rhombohedral ordered Hg₀.₅Mg₀.₅Te (space group R3m) by r²SCAN -> calculated band gap 0.6 eV
SnSiO4 (space group Cmmm) by GW (G0W0@PBEsol) -> calculated band gap 3.7 eV
monoclinic tantalum vanadium selenide Ta₃VSe₁₀ (space group Pm), under an applied pressure of 5 GPa by r²SCAN -> calculated band gap 0.0 eV
monoclinic ordered MoS₀.₇₅Se₀.₇₅Te₀.₅ (space group Pm), biaxial ε∥ = -3%, (001) plane by vdW-DF-cx -> calculated band gap 0.6 eV
trigonal palladium telluride PdTe₂ (space group P3̄m1) by PBE -> calculated band gap 0.0 eV [measured: band gap 0 eV (C6, a metal, no gap)]
monoclinic ordered Sn₀.₇₅Ge₀.₂₅O (space group Cm) by vdW-DF-cx -> calculated band gap 1.3 eV
orthorhombic ZrSiO₄ (space group Cmmm) by GW (G0W0@PBEsol) -> calculated band gap 3.3 eV [measured: ZrSiO4 (body-centred tetragonal, I41/amd): band gap 6.5 eV (approximate experimental value)]
tetragonal Sn₂GeC (space group P4̄m2) by SCAN -> calculated band gap 0.0 eV